Task: estimate the PET-OMat-S+D3(BJ) (machine-learned potential) result for Te substituting for Se (site 6 of 6) in HfZrSnSe6 (P3m1) (1 in 24).
Answer: substitutional energy 0.8 eV

Q: What does DFT (r2SCAN) give for a nitrogen atom occupying an oxygen lattice site (N(O)) in tetragonal hafnia (on 1 of 16 sublattice sites)?
A: The substitutional energy is 5.7 eV.

Q: What does rVV10 give for Sb substituting for Bi (site 2 of 2) in YScPt2Bi2 (P-4m2) (1 in 8) (remark: doubtful: it includes the strain energy of another functional's geometry)?
A: The substitutional energy is -0.6 eV.

Task: estimate the DFT (r2SCAN) result for Sb substituting for Ge (site 6 of 6) in SnSi2Ge3 (Cm) (1 in 18).
Answer: substitutional energy 0.9 eV

Task: estimate the DFT (PBE) result for a phosphorus atom occupying a selenium lattice site (P(Se)) in MoNbS2Se2 (P-6m2, #187) (on 1 of 8 sublattice sites) (remark: doubtful: it includes the strain energy of another functional's geometry).
Answer: substitutional energy 1.3 eV

Q: What does PET-OMat-S (machine-learned potential) give for an antimony atom occupying an arsenic lattice site (Sb(As)) in Sr4As2O (I4/mmm, #139) (on 1 of 10 sublattice sites)?
A: The substitutional energy is 0.2 eV.

Task: estimate the SCAN result for a boron atom occupying a silicon lattice site (B(Si)) in ZnSiN2 (zinc silicon nitride) (R3m, #160) (on 1 of 7 sublattice sites) (remark: doubtful: it includes the strain energy of another functional's geometry).
Answer: substitutional energy 1.5 eV

Q: What does rev-vdW-DF2 give for a copper atom occupying a zinc lattice site (Cu(Zn)) (site 3 of 3) in Zn3In2S6 (P3m1, #156) (on 1 of 9 sublattice sites)?
A: The substitutional energy is 0.8 eV.

Q: What does DFT (LDA) give for a phosphorus atom occupying a silicon lattice site (P(Si)) (next to 1 C) in CSi3 (R3m, #160) (on 1 of 21 sublattice sites) (remark: doubtful: it includes the strain energy of another functional's geometry)?
A: The substitutional energy is -0.2 eV.

Task: estimate the DFT (PBEsol) result for Zn substituting for Ga in GaAl3As3Bi (R3m) (1 in 4).
Answer: substitutional energy 0.1 eV

Q: What does DFT (LDA) give for a magnesium atom occupying an antimony lattice site (Mg(Sb)) in ScGe2SbTe5 (P3m1, #156) (on 1 of 4 sublattice sites) (remark: doubtful: it includes the strain energy of another functional's geometry)?
A: The substitutional energy is -1.3 eV.

Task: estimate the DFT (PBE) result for a cadmium atom occupying a gallium lattice site (Cd(Ga)) (next to 1 Ga, 2 Se and 1 Te) in Ga3Te2Se (C2/m, #12) (on 1 of 18 sublattice sites) (remark: doubtful: it includes the strain energy of another functional's geometry).
Answer: substitutional energy 0.7 eV

Q: What does PBE+D3 give for a silicon atom occupying a phosphorus lattice site (Si(P)) (next to 1 Ga and 3 In) in ordered In0.5Ga0.5P0.5Sb0.5 (P3m1, #156) (on 1 of 8 sublattice sites) (remark: doubtful: it includes the strain energy of another functional's geometry)?
A: The substitutional energy is 1.1 eV.

Q: What does DFT (PBE) give for an aluminum atom occupying a germanium lattice site (Al(Ge)) (site 3 of 5) in ordered Si0.5Ge2.5N4 (Pm, #6) (on 1 of 10 sublattice sites) (remark: doubtful: it includes the strain energy of another functional's geometry)?
A: The substitutional energy is -1.5 eV.

Q: What does DFT (PBEsol) give for an yttrium atom occupying a thorium lattice site (Y(Th)) in ThSbTe (P4/nmm, #129) (on 1 of 8 sublattice sites)?
A: The substitutional energy is -0.5 eV.

Q: What does r2SCAN+D3(BJ) give for a silicon atom occupying an indium lattice site (Si(In)) (site 3 of 6) in In3As2Sb (Pm, #6) (on 1 of 12 sublattice sites) (remark: doubtful: it includes the strain energy of another functional's geometry)?
A: The substitutional energy is 1.5 eV.